Simulation summary

According to r²SCAN, hafnium titanate (P-1) has a κL along a at 300 K (BTE, r2SCAN) of 5.72 W m-1 K-1, a component of the lattice thermal conductivity tensor along b at 300 K (DFT-r2SCAN, BTE) of 6.02 W m-1 K-1, a lattice contribution to the c-axis thermal conductivity at 300 K from Boltzmann transport theory at the r2SCAN level of 4.36 W m-1 K-1, a Λ at κ_cum/κL = 0.5 (r2SCAN phonon BTE, 300 K) of 25.3 nm, an average LTC at 300 K excluding isotope scattering, from r2SCAN Boltzmann transport calculations of 5.41 W m-1 K-1 and a r2SCAN BTE 4ph share of heat-carrying phonon scattering at T = 300 K of 4.0 %.

At the strained cells' levels (r2SCAN, without spin-orbit coupling) level, Sb4Te3S3 (R3m) shows a deformation potential E_def of the valence band of 3.7 eV.

At the r²SCAN level, intermetallic Tm6Ni2Sn (Immm) shows a hyperbolic bandwidth of 0.00 eV, a C* (CIE L*C*h) of 4, a CIELAB lightness of 77, an a* of 1, a CIE b* of 4 and a smallest principal plasma frequency ħω_p of 1.55 eV.

At the r2SCAN+rVV10 level, 1T-niobium(IV) selenide shows an E_form of -0.96 eV/atom.